Computed values

compound & symmetry & theory & relative energy vs. the I-43d polymorph [meV atom⁻¹] \\
\hline
beta-Si3N4 & P63/m & DFT-PBEsol & -83.98 \\